Computed values

[MS2] kagome-staircase Ni₃O₈V₂: ΔE_f = -1.86 eV per atom
[MS2] monoclinic Ba₂Cu₃NaS₅ (C2/m): ΔE_f = -1.08 eV per atom
[r2SCAN+rVV10, corrected for spin-orbit coupling] orthorhombic Bi₆Cu₃IS₁₀ (Pnma): ΔE_f = -0.32 eV per atom
[optB86b-vdW] shandite Co₃S₂Sn₂: ΔE_f = -0.40 eV per atom
[r2SCAN+D4] hexagonal CuGeLa₃Se₇ (P6₃): ΔE_f = -1.65 eV per atom
[PBE0] LiMgVO4 (Cmcm): ΔE_f = -2.62 eV per atom
[HSEsol] columbite CoNb₂O₆: ΔE_f = -2.56 eV per atom
[revPBE+D3] tetragonal O₆Ta₂Zn (P4₂/mnm): ΔE_f = -2.42 eV per atom